- FePd₃Pt₄ (I4/mmm, tetragonal): r2SCAN formation energy from the elements -0.17 eV atom⁻¹
- Cs₆GaAs₃ (P2₁/m, monoclinic): r²SCAN+rVV10 VBM-referenced center of mass of the occupied As 4s partial DOS -9.22 eV, number of 4p electrons per arsenic atom in filled states 4.5, VBM-referenced center of mass of the occupied As 4p partial DOS -0.86 eV